| Crystal | Space group | Case | Theory | Remark | Result |
|---|---|---|---|---|---|
| Ga$_{4}$In$_{2}$N$_{5}$As | P3, trigonal | neutral missing gallium atom ($\mathrm{v_{Ga}}$) (4-fold site), 36-atom cell | r2SCAN+D3(BJ) | - | total spin moment m$_{s}$ of the cell 3 Bohr magnetons; maximum spin magnetic moment on a single atom 0.601 Bohr magnetons |
| ZnCd$_{2}$MgO$_{4}$ | Cm, monoclinic | nitrogen atom occupying an oxygen lattice site ($\mathrm{N_{O}}$) (site 6 of 8), 12.5% N | MS-B86bl | - | total spin moment m$_{s}$ of the cell 1 Bohr magnetons; maximum spin magnetic moment on a single atom 0.516 Bohr magnetons |
| VLi$_{3}$OF$_{5}$ | P1, triclinic | iron atom occupying a vanadium lattice site ($\mathrm{Fe_{V}}$), 1 in 4 | BEEF-vdW | doubtful: the moment doesn't fit the electron count, so bands are partly filled on this k-mesh | total spin moment m$_{s}$ of the cell 6.715 Bohr magnetons; maximum spin magnetic moment on a single atom 3.018 Bohr magnetons |
| ZrSn4S7Se3 | P3m1 | I substituting for Se (site 1 of 3), 1 in 9 | MS0 | doubtful: the moment doesn't fit the electron count, so bands are partly filled on this k-mesh | total spin moment m$_{s}$ of the cell 0.637 Bohr magnetons; maximum spin magnetic moment on a single atom 0.051 Bohr magnetons |
| Ga$_{2}$In$_{6}$TeSe$_{7}$ | - | neutral tellurium-on-gallium antisite defect ($\mathrm{Te_{Ga}}$) (next to 1 In, 1 Se and 2 Te) in a sheet, 32-atom cell | AM05 | - | total spin moment m$_{s}$ of the cell 1 Bohr magnetons; maximum spin magnetic moment on a single atom 0.421 Bohr magnetons |
| MnSrCs$_{2}$Br$_{6}$ | P$\bar{3}$m1, trigonal | neutral missing cesium atom ($\mathrm{v_{Cs}}$), 30-atom cell | r2SCAN | - | total spin moment m$_{s}$ of the cell 14 Bohr magnetons; maximum spin magnetic moment on a single atom 4.420 Bohr magnetons |
| ZnN4H8Cl2 | C2/m | S substituting for Cl, 1 in 6 | PBEsol | - | total spin moment m$_{s}$ of the cell 1 Bohr magnetons; maximum spin magnetic moment on a single atom 0.498 Bohr magnetons |
| BiMgBaF | P4/nmm, tetragonal | silver atom occupying a magnesium lattice site ($\mathrm{Ag_{Mg}}$), 1 in 8 | DD-r2SCANH | doubtful | total spin moment m$_{s}$ of the cell 1 Bohr magnetons |
| Cs2NaLi3As2 | Pm | Hg substituting for Na, 1 in 4 | LDA | doubtful | total spin moment m$_{s}$ of the cell 0.000 Bohr magnetons; maximum spin magnetic moment on a single atom 0.000 Bohr magnetons |
| CaAgF4 | C2/c | neutral F interstitial, 24-atom cell | MS0 | - | total spin moment m$_{s}$ of the cell 1 Bohr magnetons; maximum spin magnetic moment on a single atom 0.611 Bohr magnetons |
| TlCdSbBr6 | P312 | neutral Br vacancy, 27-atom cell | r2SCAN | - | total spin moment m$_{s}$ of the cell 1 Bohr magnetons; maximum spin magnetic moment on a single atom 0.436 Bohr magnetons |
| Sc2TaNbO8 | C2 | neutral Sc vacancy (site 1 of 2), 24-atom cell | PBEsol | - | total spin moment m$_{s}$ of the cell 3 Bohr magnetons; maximum spin magnetic moment on a single atom 0.559 Bohr magnetons |